| Crystal | Space group | Case | Functional | Remark | Result |
|---|---|---|---|---|---|
| amorphous indium gallium zinc oxide with an atomic ratio of In:Ga:Zn = 2:3:1 | - | O atom (neighbours Ga at 1.82 Å (which has 4 O), Ga at 1.86 Å (4 O), Zn at 1.91 Å (3 O); 3.62 Å from the defect) at an O vacancy (charge 0; the missing O was bonded to 2 Ga and 1 Zn; nearest metals Ga at 0.9 Å, Ga at 2.0 Å, Zn at 2.2 Å, Zn at 2.9 Å and Ga at 3.2 Å) | DFT-r2SCAN | such values missed their lab check; a learned potential made the glass; includes a lasting rearrangement of the glass | C_Q (e²qQ/h) of ¹⁷O 5.37 MHz; quadrupolar asymmetry 0.56 |
| elementary step CH3CH2OH* → CH3CH2O* + H* on N(CH3)2-covered Mo(110) with 4.5 preadsorbed N(CH3)2 per nm² | - | supercell area of 1.12 nm² | RPBE//rev-vdW-DF2 | not checked against measurements; the layer rearranges into a higher form than its reference, and a lower one may exist | reaction energy E_rxn, non-interacting separate adsorbates -0.82 eV |
| V_O near the m-HfO2(001)/a-SiO2 interface | - | 0.8 Å inside the m-HfO2 layer, measured from interface 2 | HISS | one site in one model; one charge is only metastable; the same calculation in HSE06 missed its lab check | E(-1/-2) − E_v, m-HfO2 6.71 eV |
| atomic O adsorbed on Al-terminated γ-TiAl(110) precovered with 13.9 N per nm² | - | supercell area of 1.37 nm² | rev-vdW-DF2 | the surface itself rearranges; the layer rearranges into a lower form than its reference; an adsorbed state may be short-lived; the layer has a lower arrangement that the search missed; may include a further rebuilding of the surface | shortest O-Al distance (adsorbate O, surface Al) 1.72 Å |
| GaSb:Si (F-43m, [Si] = 1.1×10²¹ cm⁻³, 6.25% of the Ga sublattice) | - | non-SOC calculation, ordered array of charge-neutral dopants, undoped r2SCAN+rVV10 cell parameters | TASK on r2SCAN geometries | not checked against measurements; the sampled k-points may miss some valleys | E_F − E_C (undoped host with the same number of electrons in jellium) 0.682 eV |
| monoclinic ZrO2 | - | La–N defect pair (La(Zr)–N(O)), charge +3, spin 1/2, on the O site with 3 Zr at a mean 2.09 Å, about C1 symmetry, nucleus: N with 2 O at 1.34 to 1.36 Å, 2 Zr at 2.54 to 2.58 Å and 1 La at 3.00 Å, part of the defect and with the most spin | DFT-HSE06 | - | site-projected net spin of p character (PAW sphere) 0.482 electrons |
| dehydrated a-SiO2 (strained, exposed Si sites, 1.4 free OH nm⁻²) | - | surface Si atom (bonded to 4 O, and to N of the adsorbate; 1.0 Å below the adsorbate-free surface's top heavy atom) beside intact adsorbed Zr(NMe2)4, adsorbed at a surface density of 0.69 × 10¹⁴ per cm² | HSE06 ΔSCF on r2SCAN+rVV10 geometries | its lab check passed, but had no case like this; one small patch, and a learned potential made the glass; the surface is metastable, as it has a lower form | Si 2p3/2 BE (vs. E_vac of the adsorbate-free surface, one-point calibration to experiment) 108.54 eV; Si 2p3/2 BE shift from the substrate signal -0.31 eV |
| aq. H2SO5 oxidation of Si(GeH3)2(OH)-GeH3 (Si-Ge bond, SiGe cluster model) | - | 1 mol dm⁻³ preassociated etchant, 3 further water molecules treated explicitly, oxidation in more than one elementary step | r2SCAN-D4/SMD//B3LYP-D4 | this method missed its lab check | ΔG of the reactant complex vs. separated reactants (25 °C) 14.0 kJ mol⁻¹; G_rel of the intermediate (adduct, 25 °C, separated reactants as reference) 78.5 kJ mol⁻¹; ΔG_TS2 relative to the separated reactants, concerted Ge-O formation, Si-Ge and O-O scission and 2 H transfers, 25 °C 48.3 kJ mol⁻¹; free energy of the product complex with respect to the isolated reactants at 25 °C -426.2 kJ mol⁻¹ |
| zero-bias junction of w-Ga0.67Sc0.33N(0001) with Ir-terminated IrAl(001) on both sides | - | single-domain ordered alloy film of 8 cation planes, less abundant cation in zigzag chains, atomically sharp contacts to CsCl-type IrAl strained to the film | r2SCAN+rVV10 | not checked against measurements | normal component of the zero-field polarization for the geometry of the film's central layers, measured from the centrosymmetric layered hexagonal structure 114.0 μC/cm²; electric displacement field at the center of the film 113.4 μC/cm²; relative change in out-of-plane lattice spacing from bulk to film center at the same in-plane lattice -0.2 %; mean out-of-plane polar cation–anion displacement δ_z in the bulk crystal 0.58 Å |
| ordered Mg0.125Zn0.875Se | F-43m | Ti interstitial defect (Ti(i)), atomically ordered alloy | DFT-HSE06 | a lower state may be missing; a charge may not be stable; a further charge may be stable; this method missed its lab check | most positive thermodynamically stable charge state 3 e |
| the reaction H2O2* → 2 OH* on Rh(111) precovered with 6.0 Cl per nm² | - | 1.01 nm² cell | RPBE//rev-vdW-DF2 | the saddle has no imaginary mode on a rigid slab; the saddle is mainly another motion than the bond's breaking | E_a,rev (from separately adsorbed products) 2.08 eV |
| amorphous indium gallium zinc oxide with an atomic ratio of In:Ga:Zn = 1:1:4 | - | Zn atom (neighbours O at 1.92, 2.00 and 2.02 Å; H at 1.67 Å; nearest metal Zn at 2.86 Å; 1.67 Å from the defect) at interstitial H (charge -1; as H on metal; nearest metals Zn at 1.7 Å, In at 2.0 Å, Zn at 2.8 Å, In at 3.3 Å and Zn at 3.4 Å) | HSE06 on r2SCAN geometries | such values missed their lab check; a learned potential made the glass; usually not the lowest form at this charge | ⁶⁷Zn NQCC (C_Q) 27.2 MHz; quadrupolar asymmetry 0.45 |
| an extra V atom in amorphous Si3N4 | - | charge 0, mean over cells | DFT-r2SCAN | a learned potential made the glass | Bader charge of V at the highest-energy point of the migration path 1.15 e; net spin moment at the migration saddle point 2.5 μB; shortest interatomic distance to V at the migration transition state 1.98 Å; network deformation energy of the glass in the activated state of the diffusion hop 4.61 eV |
| β-Si3N4(0001) with surface densities of 6.0 nm⁻² for NH2 and 6.0 nm⁻² for NH | - | band of the C-C stretch of CH bonded to two C (mixed with the Si-C stretch of C bonded to two C and Si; bend of CH bonded to two C; the 3rd highest in wavenumber of 3 such; one mode per cell) at the reacting site after the step N-H* + SiPh(OMe)3 → N-SiPh(OMe)2* + MeOH, 1.5 nm² surface cell | rev-vdW-DF2 | such values missed their lab check in r2SCAN+rVV10; the product may have lower forms | band position (harmonic approximation) 1108 cm^-1 |
| Si-I | - | S–Te defect pair (S(Si)–Te(Si)), charge-state-specific ground-state geometry | DFT-HSE06 | - | P_min (q = 0), lowest principal value of the elastic dipole tensor P_ij (P > 0 for expansion) 4.7 eV; intermediate principal elastic dipole component, charge 0 (sign convention: positive = expansive) 4.7 eV; largest principal value of the elastic dipole tensor in charge state 0 (positive for lattice expansion) 8.6 eV |
| bare β-Ga2O3(010) | - | ordered monolayer of the thiol C12H26S (R-SH → RS* + H*, R = dodecyl, H* on a surface anion), 1.46 × 10¹⁴ molecules/cm², 1 per cell | rev-vdW-DF2 | - | number of gauche defects in the chains 0 per cell; average number of bonds formed with the substrate 2 per molecule; avg. bond length, adsorbate S to substrate Ga 2.38 Å |
| baddeleyite-type HfO2 | - | C–In defect pair (C(O)–In(Hf)), charge 0, spin 1/2, on the O site with 3 Hf at a mean 2.08 Å, about C1 symmetry, nucleus: In with 5 O at 2.05 to 2.42 Å and 1 C at 2.10 Å, part of the defect, 2.1 Å from the atom with the most spin | DFT-HSE06 | - | NQCC of ¹¹⁵In -499 MHz; η_EFG 0.38; Voronoi spin population of the atom -0.001 electrons; l = 0 projected spin population in the atom's PAW sphere -0.012 electrons; site-projected net spin of p character (PAW sphere) -0.001 electrons; d-projected spin magnetization within the atom's PAW sphere 0.005 electrons |
| aq. Br2 oxidation of In(OH)2(H2O)-PH2 (In-P bond, InP cluster model) | - | 3 more waters included explicitly, 1 mol dm⁻³ etchant, oxidation proceeds stepwise | r2SCAN-D4/SMD//B3LYP-D4 | this method missed its lab check; the change with temperature is unreliable; rough, as its top isn't a saddle; the metal has fewer neighbors than in many solids, so may react far more easily than its film; the metal may hold too few waters; ωB97M-V's barriers on metals are below measured ones | lg(k/s⁻¹) per bond from Eyring theory at 80 °C and c(etchant) = 1 mol/L 9.7 |
| CH3CHCH3 adsorbed on the Al-terminated NiAl(100) surface | - | - | rev-vdW-DF2 | this method missed its lab check | formation energy relative to CH4(g) and H2(g) 1.02 eV |
| amorphous-phase Ta3N5 | - | reaction Ta-N + HCl → Ta-Cl + H-N of one molecule with one Ta-N bond, one typical reaction site, bond length 2.04 Å, first shell of the attacked Ta: 5 N, of the leaving N: 4 Ta at 97°, 98° and 140° to the bond | rev-vdW-DF2 on r2SCAN+rVV10 geometries | the same calculation in r2SCAN+rVV10 missed its lab check on reaction energies; a learned potential made the glass; other bonds change too; the search is unsure in glasses with a metal; the molecule splits at another bond first; the attacked bond doesn't fully break | ΔE_rxn (vs. free molecule + empty glass, negative = favourable) 1.53 eV |
| amorphous In-Zn-O with In:Zn = 1:5 | - | O atom (bonded to 4 Zn; to 1 In and 3 Zn without the defect; 2.85 Å from the defect) at interstitial H (charge -1; as a hydroxyl; nearest metals Zn at 2.4 Å, Zn at 2.4 Å, Zn at 2.7 Å, Zn at 2.7 Å and Zn at 3.0 Å) | DFT-r2SCAN | such values missed their lab check; a learned potential made the glass; it may ionize in a larger cell; metals trap two of the electrons, and in HSE06 such forms are almost never as stable as charge +1; includes a lasting rearrangement of the glass | C_Q (e²qQ/h) of ¹⁷O 1.37 MHz; quadrupolar asymmetry 0.79 |
| the first transition state in the aqueous cleavage of the Si-N bond of Si(NHSiH3)3-NH2 (a cluster model of silicon nitride) by NH2O⁻ | - | 3 further explicit waters, etchant at 1 mol/L, associative path; at this point: Si-O forms and H transfer | ωB97M-V/SMD//B3LYP-D4 | - | Si(central)–N(leaving) Wiberg index 0.79; IAO charge on the central Si atom 1.70 e; leaving N atom charge (IAO) -0.99 e; WBI(Si–O, forming) 0.21 |
| VN | P-6m2 | Sn on the vanadium site (Sn(V)) | RPBE on r2SCAN geometries | not checked against measurements | solution energy of Sn relative to bulk Sn and bulk V 6.50 eV |
| TiSi2 | Cmcm | C49 structure with a < c < b, shear stress on (010) along [100] only, all other components zero | DFT-r2SCAN | this method missed its lab check; in r2SCAN an instability sets in before the peak | theoretical shear strength at the first true-stress peak 17.1 GPa; normalized ideal shear strength τ_max/G 0.142 |